{"formula": "L11 PdPt", "sg": "R-3m", "xc": "OFR2", "near-Fermi-level density of states (DOS, window half-width ≈ 0.2 eV) [states/eV per atom]": 1.926, "mean Fermi velocity ⟨vF⟩ [10⁵ m/s]": 3.380}
{"formula": "Pt₂Nb", "sg": "Immm, #71", "case": "biaxial ε∥ = +1.6%, (001) plane", "xc": "PBEsol", "near-Fermi-level density of states (DOS, window half-width ≈ 0.2 eV) [states/eV per atom]": 0.579, "mean Fermi velocity ⟨vF⟩ [10⁵ m/s]": 5.925, "total energy per atom referenced to zero strain [meV per atom]": 12.49, "average in-plane stress (σxx + σyy)/2 (tensile > 0) [GPa]": 7.741}
{"formula": "Ru2GeSn", "sg": "P4/mmm", "xc": "r²SCAN+rVV10", "near-Fermi-level density of states (DOS, window half-width ≈ 0.2 eV) [states/eV per atom]": 0.199, "mean Fermi velocity ⟨vF⟩ [10⁵ m/s]": 6.426}
{"formula": "NiPt5Fe2", "sg": "I4/mmm", "case": "-2.4% biaxial strain in the (001) plane", "xc": "r²SCAN+rVV10", "near-Fermi-level density of states (DOS, window half-width ≈ 0.2 eV) [states/eV per atom]": 0.665, "spin polarisation near the Fermi level [%]": -39.68, "maximum site-projected spin moment [μB]": 3.490, "total energy per atom referenced to zero strain [meV per atom]": 17.73, "average in-plane stress (σxx + σyy)/2 (tensile > 0) [GPa]": -8.846}
{"formula": "Ir₂Ti₂Ba", "sg": "I4/mmm, #139", "xc": "PBEsol", "near-Fermi-level density of states (DOS, window half-width ≈ 0.2 eV) [states/eV per atom]": 1.015}
{"formula": "niobium(II) oxide", "sg": "Pm3̄m, #221", "case": "under uniaxial strain of +0.5% in the [111] direction", "xc": "HSE12s", "near-Fermi-level density of states (DOS, window half-width ≈ 0.2 eV) [states/eV per atom]": 0.215, "total energy per atom referenced to zero strain [meV per atom]": 0.346, "σ (uniaxial, tension positive) [GPa]": 1.853}
{"formula": "Cu3Ti-type SnCu₃", "case": "biaxial ε∥ = +0.8%, (001) plane", "xc": "optB86b-vdW", "near-Fermi-level density of states (DOS, window half-width ≈ 0.2 eV) [states/eV per atom]": 0.264}
{"formula": "Ti4Al3", "sg": "P6/mmm", "case": "+1.5% shear strain between [1-100] and [0001]", "xc": "PBEsol", "near-Fermi-level density of states (DOS, window half-width ≈ 0.2 eV) [states/eV per atom]": 0.594, "total energy per atom referenced to zero strain [meV per atom]": 1.027, "tangential stress [GPa]": 1.371}
{"formula": "VMoB₄", "sg": "P6/mmm, #191", "xc": "HSE06", "near-Fermi-level density of states (DOS, window half-width ≈ 0.2 eV) [states/eV per atom]": 0.297}
{"formula": "CuAl2-type CuIn2", "sg": "I4/mcm", "xc": "r2SCAN", "near-Fermi-level density of states (DOS, window half-width ≈ 0.2 eV) [states/eV per atom]": 0.346}
{"formula": "NiIr3", "sg": "Pm-3m", "xc": "r²SCAN+SOC", "remark": "doubtful", "near-Fermi-level density of states (DOS, window half-width ≈ 0.2 eV) [states/eV per atom]": 0.928}
{"formula": "Pt₂Mo₂Ti₃Hf", "sg": "I4mm, #107", "case": "+2.4% biaxial strain in (110), no Poisson relaxation", "xc": "r²SCAN+SOC", "near-Fermi-level density of states (DOS, window half-width ≈ 0.2 eV) [states/eV per atom]": 0.649}
{"formula": "Al₂Zn₂MgCa", "sg": "P3̄m1, #164", "xc": "r2SCAN", "near-Fermi-level density of states (DOS, window half-width ≈ 0.2 eV) [states/eV per atom]": 0.335, "unscreened plasma energy averaged over polarisation directions [eV]": 5.177, "Drude plasma frequency for light polarized in the basal plane [eV]": 5.252, "c-axis Drude plasma frequency [eV]": 5.025, "mean ρ0 × λ over crystal directions [10⁻¹⁶ Ω m²]": 16.13, "product of resistivity and electron mean free path in the ab plane [10⁻¹⁶ Ω m²]": 15.33}
{"formula": "Ge2SSe", "sg": "I-42d", "xc": "TASK", "near-Fermi-level density of states (DOS, window half-width ≈ 0.2 eV) [states/eV per atom]": 0.314}
{"formula": "GaMn", "sg": "P2₁3, #198", "case": "at the lattice parameters of MnSi", "xc": "PBEsol", "near-Fermi-level density of states (DOS, window half-width ≈ 0.2 eV) [states/eV per atom]": 0.833, "spin polarisation near the Fermi level [%]": -2.60, "maximum site-projected spin moment [μB]": 1.413}
{"formula": "famatinite Cu₃SbS₄", "sg": "I4̄2m, #121", "case": "biaxial ε∥ = +2.4%, (100) plane", "xc": "PBEsol", "near-Fermi-level density of states (DOS, window half-width ≈ 0.2 eV) [states/eV per atom]": 0.290, "total energy per atom referenced to zero strain [meV per atom]": 5.462, "average in-plane stress (σxx + σyy)/2 (tensile > 0) [GPa]": 1.891}
{"formula": "Ni₂Nb", "sg": "P6/mmm, #191", "case": "under 12 GPa", "xc": "r2SCAN", "near-Fermi-level density of states (DOS, window half-width ≈ 0.2 eV) [states/eV per atom]": 1.241, "mean Fermi velocity ⟨vF⟩ [10⁵ m/s]": 3.455}
{"formula": "TaNb2Mo5", "sg": "I4/mmm", "xc": "HSE12+SOC", "near-Fermi-level density of states (DOS, window half-width ≈ 0.2 eV) [states/eV per atom]": 0.413}
{"formula": "RhCaSi₅", "sg": "P4/mmm, #123", "xc": "HSE06", "near-Fermi-level density of states (DOS, window half-width ≈ 0.2 eV) [states/eV per atom]": 0.230}
{"formula": "NiPd₂", "sg": "I4/mmm, #139", "case": "under uniaxial strain of +2% in the [001] direction", "xc": "BLYP", "near-Fermi-level density of states (DOS, window half-width ≈ 0.2 eV) [states/eV per atom]": 1.452, "mean Fermi velocity ⟨vF⟩ [10⁵ m/s]": 2.885, "spin polarisation near the Fermi level [%]": -69.24, "maximum site-projected spin moment [μB]": 0.823}
{"formula": "LaMg2Ag4", "sg": "I4/mmm", "xc": "LDA", "remark": "doubtful", "near-Fermi-level density of states (DOS, window half-width ≈ 0.2 eV) [states/eV per atom]": 0.529}
{"formula": "Pt₅Co₄", "sg": "I4/mmm, #139", "xc": "LDA", "near-Fermi-level density of states (DOS, window half-width ≈ 0.2 eV) [states/eV per atom]": 1.068, "spin polarisation near the Fermi level [%]": -34.06, "maximum site-projected spin moment [μB]": 1.758}
{"formula": "SnAuCu", "sg": "R3̄m, #166", "xc": "PBEsol", "near-Fermi-level density of states (DOS, window half-width ≈ 0.2 eV) [states/eV per atom]": 0.342, "unscreened plasma energy averaged over polarisation directions [eV]": 7.072, "Drude plasma frequency for light polarized in the basal plane [eV]": 7.540, "c-axis Drude plasma frequency [eV]": 6.025, "mean ρ0 × λ over crystal directions [10⁻¹⁶ Ω m²]": 10.49, "product of resistivity and electron mean free path in the ab plane [10⁻¹⁶ Ω m²]": 9.464}
{"formula": "AlIn₂Ir₃", "sg": "P4/mmm, #123", "case": "biaxial ε∥ = +1.2%, (001) plane", "xc": "LDA", "near-Fermi-level density of states (DOS, window half-width ≈ 0.2 eV) [states/eV per atom]": 0.326}